Computed values

| Crystal | Case | Method | Remark | Energy (enthalpy) measured from the AbC AcB registry [meV per unit cell] | van der Waals gap (distance between facing atomic planes) [Å] |
|---|---|---|---|---|---|
| stack of two oppositely oriented SnS2 monolayers halfway between the AbC AcB and AbC BaC arrangements | out-of-plane pressure of 2 GPa, stacking labeled bottom to top, anions in uppercase | r2SCAN+rVV10 | not checked against measurements | 34.31 | 2.910 |
| 2L PtS2 (antiparallel, AbC CbA) | out-of-plane pressure of 4 GPa, stacking labeled bottom to top, anions in uppercase | rev-vdW-DF2 | not checked against measurements; sensitive to the choice of valence shells | 326.73 | 3.231 |